First-principles data

Formula & Symmetry & System & Theory & Theoretical band gap [eV] & measured \\
\hline
SnCoLa$_2$ & R3m, rhombohedral & - & optB88-vdW & 0.00 & - \\
trigonal selenium & P3$_1$21, trigonal & +2.25% [0001]/[1$\bar{1}$00] shear strain & HSE06+D3(BJ) & 1.44 & unstrained Se (grey (trigonal), P3121): band gap = 1.8 eV \\
KSe & P-6m2 & - & HSE06 hybrid DFT & 1.53 & - \\
Ti & P6/mmm & +0.75% uniaxial strain along [0001] & DFT-LDA & 0.00 & unstrained Ti (hexagonal): band gap = 0 eV (a metal, no gap) \\
In₄AlGaN₆ & No. 6 & under uniaxial strain of +1% in the [100] direction & TASK & 1.04 & - \\
V$_5$Hf & P$\bar{3}$m1, trigonal & - & AM05 & 0.00 & - \\
ordered Sn$_{0.4}$Si$_{0.2}$Ge$_{0.4}$ & R3m, rhombohedral & under 8 GPa pressure & GGA-PBEsol & 0.00 & - \\
FeCoScGe$_2$ & I$\bar{4}$m2, tetragonal & (001)-plane biaxial strain: -0.75% & r2SCAN+rVV10 & 0.00 & - \\